Simulation summary

We ran r²SCAN-D4/SMD//B3LYP-D4 with no outer waters on the aqueous conversion of [FeCl2(OH)(H2O)2] (distorted trigonal bipyramidal, sextet) to [FeCl2(OH)(H2O)3] (octahedral, sextet) (atom balance closed with H2O(liq)) (remark: not checked against measurements) and found that its standard Gibbs energy difference (products − reactants) at 25 °C is 6.2 kJ mol⁻¹.
We ran PBE0-D3(BJ)/SMD//B3LYP-D4 with no outer waters on the aqueous conversion of [Cu(C3H5O3)(H2O)4]⁺ (octahedral, doublet, ligand bound by 1 alcohol OH and 1 carboxyl O, protonated at coordinated alcohol O) to [Cu(C3H5O3)(H2O)3]⁺ (square pyramidal, doublet, ligand bound by 1 alcohol OH and 1 carboxyl O, protonated at coordinated alcohol O) (balanced by liquid water; ligand, in any protonation state: L-lactate) (remark: not checked against measurements) and found that its standard Gibbs energy difference (products − reactants) at 25 °C is -1.9 kJ mol⁻¹.
When the aqueous conversion of [Ge(C2H3O2)(C2H4O2)(OH)3] (trigonal bipyramidal, singlet, ligand bound by 2 carboxyl O, protonated at carboxyl O) to [Ge(C2H3O2)2(OH)2(H2O)2] (octahedral, singlet, ligand bound by 2 carboxyl O) (balanced by liquid water; ligand, in any protonation state: acetate) is calculated with ωB97M-V/SMD//B3LYP-D4 with no outer waters (remark: not checked against measurements), the standard Gibbs energy difference (products − reactants) at 25 °C is 28.8 kJ mol⁻¹.
When the aqueous conversion of [CoCl5(H2O)]²⁻ (octahedral, singlet) to [CoCl5]²⁻ (trigonal bipyramidal, quintet) (atom balance closed with H2O(liq)) is calculated with LC-ωPBE-D3(BJ)/SMD//B3LYP-D4 with no outer waters (remark: not checked against measurements; a closed shell was kept, though an open one is lower; a species may have a lower form), the standard Gibbs energy difference (products − reactants) at 25 °C is -20.3 kJ mol⁻¹.
When the aqueous conversion of [Fe(NH3)2(OH)(H2O)3]²⁺ (octahedral, sextet) to [Fe(NH3)2(OH)(H2O)2]²⁺ (trigonal bipyramidal, sextet) (atom balance closed with H2O(liq)) is calculated with PBE0-D3(BJ)/SMD//B3LYP-D4 with no outer waters (remark: not checked against measurements), the standard Gibbs energy difference (products − reactants) at 25 °C is 18.9 kJ mol⁻¹.
We ran LC-ωPBE-D3(BJ)/SMD//B3LYP-D4 with no outer waters on the aqueous conversion of [RuO3(OH)(H2O)]⁻ (trigonal bipyramidal, triplet) to [RuO2(OH)3]⁻ (trigonal bipyramidal, singlet) (atom balance closed with H2O(liq)) (remark: not checked against measurements) and found that its standard Gibbs energy difference (products − reactants) at 25 °C is 17.9 kJ mol⁻¹.
We ran PBE0-D3(BJ)/SMD//B3LYP-D4 with no outer waters on the aqueous conversion of [In(C4H4O5)(H2O)3]⁺ (octahedral, singlet, ligand bound by 1 alcohol OH and 2 carboxyl O, protonated at coordinated alcohol O) to [In(C4H5O5)(OH)(H2O)4]⁺ (octahedral, singlet, ligand bound by 1 carboxyl O, protonated at alcohol O and carboxyl O) (balanced by liquid water; ligand, in any protonation state: L-malate) (remark: not checked against measurements) and found that its standard Gibbs energy difference (products − reactants) at 25 °C is 24.9 kJ mol⁻¹.
We ran PBE0-D3(BJ)/SMD//B3LYP-D4 with no outer waters on the aqueous conversion of [CeF4(H2O)2]⁻ (distorted octahedral, doublet) to [CeF4(H2O)3]⁻ (capped trigonal prismatic, doublet) (atom balance closed with H2O(liq)) (remark: not checked against measurements) and found that its standard Gibbs energy difference (products − reactants) at 25 °C is 13.3 kJ mol⁻¹.